DFT results

La5Si3 (I4/mcm) by BEEF-vdW => spin moment of La 0.00 μB
Ge3 La5 (P6_3/mcm) by DFT (LDA) => spin moment of La 0.00 μB